Computed values

r2SCAN predicts that Hg6MgZnS6Se2 (Cm) has a Zn–neighbour distance averaged over the 4 closest atoms of 2.411 Å and a Mg–neighbour distance averaged over the 4 closest atoms of 2.504 Å.
PBEsol gives MgZn5O6 (C2) a Zn–neighbour distance averaged over the 4 closest atoms of 1.976 Å.
r2SCAN predicts that Mg3Zn2CdO6 (Pm) has a Zn–neighbour distance averaged over the 4 closest atoms of 1.986 Å and a Cd–neighbour distance averaged over the 4 closest atoms of 2.171 Å.
r2SCAN predicts that MgCdZnO3 (Cm) has a Zn–neighbour distance averaged over the 4 closest atoms of 1.990 Å.
PBEsol gives ZnCuSi2O6 (Cm) a Zn–neighbour distance averaged over the 4 closest atoms of 2.026 Å and a Cu–neighbour distance averaged over the 4 closest atoms of 2.088 Å.
PBE predicts that Zn3CdS2Se2 (Fmm2) has a Zn–neighbour distance averaged over the 4 closest atoms of 2.429 Å.
PBEsol gives MgZnSi2N4 (Pc) a Zn–neighbour distance averaged over the 4 closest atoms of 2.049 Å and a Mg–neighbour distance averaged over the 4 closest atoms of 2.079 Å.
PBEsol predicts that MgZnCd4O6 (C2) has a Zn–neighbour distance averaged over the 4 closest atoms of 1.984 Å and a Cd–neighbour distance averaged over the 4 closest atoms of 2.195 Å.